Calculated properties

Compound & Symmetry & Method & Result \\
\hline
Ac2 B3 Na3 O9 & Amm2 & r2SCAN meta-GGA & minimum B–O interatomic distance 1.36 Å; minimum Na–O interatomic distance 2.40 Å; minimum Ac–O interatomic distance 2.50 Å \\
Li2BaHfS4 & I-42m & r2SCAN meta-GGA & minimum Hf–S interatomic distance 2.39 Å; minimum Li–S interatomic distance 2.54 Å; minimum Ba–S interatomic distance 3.19 Å \\
Li2 Sb1 Se4 Sm1 & P2/m & r2SCAN meta-GGA & minimum Li–Se interatomic distance 2.84 Å; minimum Sb–Se interatomic distance 2.87 Å; minimum Sm–Se interatomic distance 2.91 Å \\
Ag1 F4 Hg1 & I4/mcm & r2SCAN meta-GGA & minimum Ag–F interatomic distance 2.10 Å; minimum Hg–F interatomic distance 2.39 Å \\
Br5 Cs2 Li1 Sn1 & Cmc2₁ & r2SCAN+rVV10 & minimum Li–Br interatomic distance 2.44 Å; minimum Sn–Br interatomic distance 2.80 Å; minimum Cs–Br interatomic distance 3.48 Å \\
Au1 Ca1 In1 Mg1 & Cmc2₁ & r2SCAN meta-GGA & minimum Mg–Au interatomic distance 2.77 Å; minimum Au–In interatomic distance 2.81 Å; minimum Ca–Au interatomic distance 3.00 Å \\
CsRbIn2Cl4 & P2/m & r2SCAN+rVV10 & minimum In–Cl interatomic distance 3.17 Å; minimum Rb–Cl interatomic distance 3.30 Å; minimum Cs–Cl interatomic distance 3.37 Å \\
Li1 S5 Sn2 U1 & Cmc2₁ & r2SCAN+rVV10 & minimum Li–S interatomic distance 2.39 Å; minimum U–S interatomic distance 2.60 Å; minimum Sn–S interatomic distance 2.61 Å \\